Computed values

With DFT-r2SCAN, we obtain for the (010) surface of InBNP in Cm (4.5 Å film) (remark: doubtful: the cells may differ in a second way, such as a distortion that only some of them made, so their differences needn't come from the stated change) a surface energy of 0.30 J/m².

With DFT-HSE06, we obtain for a (10-10) slab of IrRu5 in P-62m (d_slab = 12.1 Å) (remark: doubtful: it includes the strain energy of another functional's geometry) a surface energy of 3.92 J/m².

With DFT-r2SCAN, we obtain for a (001) slab of Pd3Ta in Pmmn (d_slab = 4.8 Å) a surface energy of 1.75 J/m².

With WC, we obtain for a (101) slab of Cu2NbZr3 in P4/mmm (d_slab = 9.3 Å) (remark: doubtful: it includes the strain energy of another functional's geometry) a surface energy of 2.03 J/m².

With DFT-PBEsol, we obtain for a (110) slab of AlZr3N in Cmcm (d_slab = 9.6 Å) a surface energy of 2.26 J/m².

With r²SCAN+D3(BJ), we obtain for a (001) slab of TaInO4 in C2/m (d_slab = 19.9 Å) a surface energy of 1.32 J/m².

Calculations on a (11-20) slab of PbCoO6At in P312 (d_slab = 5.2 Å) with r²SCAN+rVV10 (remark: doubtful: it includes the strain energy of another functional's geometry) yield a surface energy of 0.74 J/m².

With PET-OMAD-S (machine-learned potential), we obtain for a (100) slab of In4CuPd in I422 (d_slab = 9.9 Å) a surface energy of 0.83 J/m².